Simulation summary

Task: estimate the ωB97X-D3(BJ) result for the gas-phase conversion of WO(CH3O)Cl3 to WO(CH3O)2Cl2 via protonolysis by CH3OH with release of HCl.
Answer: reaction entropy at 298 K and 1 bar -30.5 J/(mol K) and zero-point contribution to the reaction enthalpy -8.7 kJ/mol

Task: estimate the harmonic transition-state theory on r2SCAN+rVV10//rev-vdW-DF2 result for the reaction AlH3(N(CH3)3)* → AlH3* + N(CH3)3* on Al/Sc-terminated Al3Sc(111) precovered with 2.5 Me-amd per nm² (2.03 nm² cell, Me-amd: N,N'-dimethylacetamidinate) (remark: the same calculation in rev-vdW-DF2 missed its lab check on clean surfaces' barriers; the layer rearranges into a higher form than its reference, and a lower one may exist; it may split as it lands; only an estimate, as no saddle converged; may be too fast, as any rise to the separated fragments isn't counted).
Answer: log10 of the forward rate constant in s⁻¹ (200 °C) 8.4, log10 of the forward rate constant in s⁻¹ (300 °C) 9.4 and log10 of the forward rate constant in s⁻¹ (400 °C) 10.1

Q: What does r2SCAN with a full core hole give for an O atom (neighbours In at 2.10 Å (which has 4 O), In at 2.17 Å (4 O), In at 2.18 Å (6 O), In at 2.25 Å (7 O); 2.7 Å from the defect) at an O vacancy (charge 0; the missing O was bonded to 4 In; nearest metals In at 1.7 Å, In at 2.2 Å, In at 2.4 Å, In at 2.8 Å and In at 3.3 Å) in amorphous In-Ga oxide (In:Ga = 3:1) (1 eV broadening, energy scale calibrated to ZnO's measured peak) (remark: not checked against measurements; a learned potential made the glass; it may ionize in a larger cell)?
A: The peak cross-section of the O K-edge absorption (1st of 3 peaks) is 1.02 Mb, the peak cross-section of the O K-edge absorption (2nd of 3 peaks) is 0.80 Mb and the peak cross-section of the O K-edge absorption (3rd of 3 peaks) is 0.63 Mb.

Task: estimate the RPBE on r2SCAN+rVV10 geometries result for Sc adatom on a free-standing 1H-MoSe2 monolayer with two neighbouring V_Se2 column vacancies, top and bottom Se missing in each (remark: not checked against measurements; assumes that the spin changes freely; leaving the opening costs more).
Answer: barrier to pass through the sheet from its deepest site 1.55 eV

Q: What does r²SCAN give for an In atom (bonded to 5 O; 2.96 Å from the defect) at interstitial H (charge -1; as a hydroxyl; nearest metals Zn at 2.4 Å, In at 2.5 Å, Zn at 2.8 Å, Zn at 2.8 Å and Zn at 2.9 Å) in amorphous In-Zn oxide (In:Zn = 2:1) (remark: not checked against measurements; a learned potential made the glass; it may ionize in a larger cell; metals trap two of the electrons, and in HSE06 such forms are almost never as stable as charge +1; includes a lasting rearrangement of the glass; without the cell's charged background, about 0.2 eV higher per unit of positive charge; with the core hole its sign may differ)?
A: The initial-state In 1s binding-energy shift (relative to its element's mean in the defect-free film) is -0.10 eV and the initial-state In 1s binding-energy shift (relative to the same atom without the defect) is 0.23 eV.

Task: estimate the HISS + one-dimensional multiphonon theory with HSE06 coupling result for the Ge-Li pair (Ge_Ga–Li_Ga) in wurtzite GaN (net spin 1 μB at charge 0 and 0 μB at charge -1) (remark: from an extrapolated curve; such values missed their lab check badly, and real capture can be far faster).
Answer: direct multiphonon capture cross-section at 300 K (hole capture at charge -1) 1.1e-14 cm²

Q: What does rev-vdW-DF2 give for RuF5* → RuF4* + F* over RuSi(110) in the CsCl structure type, Ru/Si-terminated, carrying 7.2 CH3/nm² (0.97 nm² cell) (remark: this method missed its lab check on clean surfaces' barriers; the saddle has no imaginary mode on a rigid slab; the surface itself rearranges; the layer rearranges into a higher form than its reference, and a lower one may exist; the saddle is mainly another motion than the bond's breaking)?
A: The energy of the transition state relative to the gas-phase reactant is -2.23 eV and the energy of the transition state less that on the clean surface, both relative to the gas is 1.37 eV.

Task: estimate the BEEF-vdW on rev-vdW-DF2 geometries result for an ordered monolayer of the amine C8H19N (R-NH2 → RNH2*, R = octyl) on bare wurtzite ZnO(10-10) (3.98 molecules per nm², 2 per cell) (remark: this kind of calculation missed its lab check; such changes were mostly too negative).
Answer: change in work function on coating (the step in the vacuum level, with no band bending) -2.44 eV

Q: What does DD-r2SCAN give for a C-for-O substitution in monoclinic ZrO2 (on the O site with 3 Zr neighbours at a mean 2.09 Å, net spin 1 μB at charge +3 and 2 μB at charge +2) (remark: it has rearranged away from the named sites; one charge is never the lowest (negative U); the spin is unsure; one vibration describes it poorly; from an extrapolated curve; such values missed their lab check)?
A: The Huang Rhys factor (charge +2, from the geometry of charge +3) is 110.

Q: What does HSE06 give for V_O with added S near the a-HfO2/a-InGaZnO4 interface (0.0 Å into the amorphous HfO2 from interface 1) (remark: one site in one model)?
A: The net spin moment (charge state +4) is 0.00 μB, the length of the S atom's shortest bond, to O (charge state +4) is 1.551 Å and the intrinsic atomic orbital (IAO) charge of the S atom (charge state +4) is 1.03 e.

Task: estimate the GGA-PBEsol result for the band of the bend of OH bonded to two La (mixed with the bend of OH bonded to three La; one mode per cell) at the reacting site after the step O-H* + HfCl4 → O-HfCl3* + HCl on hydroxyl-terminated hexagonal La2O3(0001) with a surface OH density of 10.0 nm⁻² (1.2 nm² cell) (remark: such values missed their lab check in r2SCAN+rVV10; one of several forms of this termination; the product may have lower forms; less sure, as it couples to atoms that were held).
Answer: harmonic wavenumber 521 cm-1

Q: What does PBEsol on HSE06 geometries give for an O vacancy with added 2 H (charge +2; 1.7 Å into the amorphous InGaZnO4 from the interface; nearest its centre are H at 1.4 Å, O at 1.6 Å and Zn at 2.1 Å) in a stack of amorphous Al2O3 on amorphous InGaZnO4 (remark: atoms' shifts narrowly missed their lab check; one small model of the interface)?
A: The initial-state Ga 2p binding-energy shift caused by the defect (one atom 4.3 Å from the defect's centre) is 0.81 eV, the initial-state O 1s binding-energy shift caused by the defect (one atom 4.6 Å from the defect's centre) is 0.46 eV, the initial-state O 1s binding-energy shift caused by the defect (one atom 4.7 Å from the defect's centre) is 0.49 eV, the initial-state Zn 2p binding-energy shift caused by the defect (one atom 4.9 Å from the defect's centre) is 0.76 eV, the initial-state Al 2p binding-energy shift caused by the defect (one atom 5.1 Å from the defect's centre) is 0.54 eV and the initial-state In 3d binding-energy shift caused by the defect (one atom 5.5 Å from the defect's centre) is 0.72 eV.

Task: estimate the RPBE//rev-vdW-DF2 result for the elementary step HCOOH* + O* ⟶ HCOO* + OH* on O-precovered Ru(0001) at 5.9 O per nm² (1.02 nm² cell).
Answer: activation barrier from the separately adsorbed reactants 0.39 eV, reverse activation barrier from the separately adsorbed products 0.58 eV and energy of the transition state less that on the clean surface, both relative to the gas 0.54 eV

Q: What does GGA-PBEsol give for polar orthorhombic (Pca21) HfO2 with Be on 3.12% of the cation sites and compensating vacancies on 1.56% of the O sites ((111) film at 0% biaxial strain, one quasi-random Hf31BeO63 cell, uniform polarization reversal through the tetragonal structure) (remark: the same calculation in r2SCAN+rVV10 missed its lab check; the tetragonal structure is distorted; real films switch at far lower fields)?
A: The intrinsic coercive field from the path's steepest slope (forward) is 14.5 MV/cm and the intrinsic coercive field from the path's steepest slope (backward) is 12.9 MV/cm.

Q: What does binary-encounter-Bethe (BEB) theory on G0W0 levels//ωB97X-D3(BJ) give for gaseous InH(OH) (name: hydrido(hydroxo)indium) (remark: not checked against measurements)?
A: The total electron-impact ionization cross section at 10 eV is 0.238 Å², the total electron-impact ionization cross section at 12 eV is 0.619 Å², the total electron-impact ionization cross section at 15 eV is 1.52 Å², the total electron-impact ionization cross section at 20 eV is 2.93 Å², the total electron-impact ionization cross section at 30 eV is 4.80 Å² and the total electron-impact ionization cross section at 50 eV is 6.59 Å².

Task: estimate the GGA-PBEsol result for the band of the umbrella of CH3 bonded to C (one mode per cell) at the reacting site after the step O-SiMe3* + ZnEt2 → O-ZnEt* + SiMe3Et (earlier: SiMe3(NMe2) binds at O-H and loses NMe2 as HNMe2) on OH-terminated α-cristobalite SiO2(101) with 4.9 single Si-OH groups per nm² (1.6 nm² cell) (remark: such values missed their lab check in r2SCAN+rVV10; the product may have lower forms).
Answer: harmonic wavenumber 1347 cm-1

Task: estimate the r2SCAN with a full core hole result for an O atom (of a hydroxyl; neighbours Ga at 1.85 Å (which has 4 O), Zn at 2.00 Å (4 O), Zn at 2.32 Å (5 O); H at 1.002 Å; 1.0 Å from the defect) at interstitial H (charge +1; as a hydroxyl; nearest metals Zn at 2.2 Å, Ga at 2.5 Å, Zn at 2.5 Å, Zn at 2.9 Å and Ga at 3.0 Å) in amorphous Ga-Zn oxide (Ga:Zn = 1:2) (1 eV broadening, energy scale calibrated to ZnO's measured peak) (remark: not checked against measurements; a learned potential made the glass).
Answer: peak cross-section of the O K-edge absorption (the only peak) 1.52 Mb

Task: estimate the GGA-PBEsol result for the (103)[010] symmetric tilt grain boundary in C11b MoSi2 (pulled along its normal at 0 K with the lateral lattice held, 36-site bicrystal 3.2 Å across at its narrowest with boundaries 12 Å apart, 450 eV cutoff, strain counted from the clean bicrystal's length, tension positive).
Answer: normal stress (at 0% strain) -0.7 GPa, normal stress (at 3% strain) 11.7 GPa, normal stress (at 6% strain) 21.0 GPa, normal stress (at 9% strain) 27.2 GPa, normal stress (at 12% strain) 31.8 GPa and normal stress (at 13.5% strain) 33.5 GPa

Q: What does G0W0@ωB97X-D3(BJ)//ωB97X-D3(BJ) give for gaseous TeH(NEt2) (name: (diethylamido)hydridotellurium) (remark: not checked against measurements)?
A: The binding energy of occupied level 2 (counted from the highest, with levels of like energy grouped) is 8.7 eV, the binding energy of occupied level 3 (counted from the highest, with levels of like energy grouped) is 10.9 eV, the binding energy of occupied level 4 (counted from the highest, with levels of like energy grouped) is 12.3 eV, the binding energy of occupied level 5 (counted from the highest, with levels of like energy grouped) is 12.8 eV, the binding energy of occupied level 6 (counted from the highest, with levels of like energy grouped) is 13.2 eV and the binding energy of occupied level 7 (counted from the highest, with levels of like energy grouped) is 13.7 eV.

Task: estimate the HSE06//r2SCAN+rVV10 result for the removal of one surface atom as SiF4(g) on rearranged a-Si3N4 with F and NH, loaded with 3.4 adsorbed HF per nm² (1.16 nm² cell) (remark: not checked against measurements; a rebuilt layer, which a real surface needn't reach; an upper bound; one patch of a glass that a learned potential made).
Answer: removal energy (at the easiest site found, with any ligands taken from the surface) 3.37 eV

Q: What does ωB97M-V//ωB97X-D3(BJ) give for the gas-phase dissociative electron attachment e⁻ + NbO(OH)(OiPr)2 → Nb(OH)(OiPr)2 + O⁻ (remark: not checked against measurements; a ground state's spin is unsure)?
A: The thermochemical threshold energy at 0 K is 6.11 eV.

Task: estimate the ωB97X-D3(BJ) result for the transition state of the gas-phase protolysis MoO2(acac)2 + H2O2 → MoO2(acac)(OOH) + Hacac (singlet path; Hacac: acetylacetone (enol), acac: acetylacetonate).
Answer: magnitude of the imaginary frequency 440 cm-1 and total Hirshfeld charge on the first reactant's atoms 0.01 e

Task: estimate the rev-vdW-DF2 result for a single Ru adatom on monolayer h-BN under 3% of biaxial tension (remark: the same calculation in r2SCAN+rVV10 missed its lab check on barriers).
Answer: hopping diffusion barrier in the easiest direction 0.426 eV

Task: estimate the r2SCAN with semicore states result for an O atom (bonded to 1 In and 2 Ga at 1.83 to 2.21 Å) in In-Ga-O in the amorphous phase (In:Ga at. ratio 1:5) (defect-free, quenched sample 4) (remark: such values missed their lab check; a learned potential made the glass).
Answer: quadrupole coupling C_Q of ¹⁷O -4.36 MHz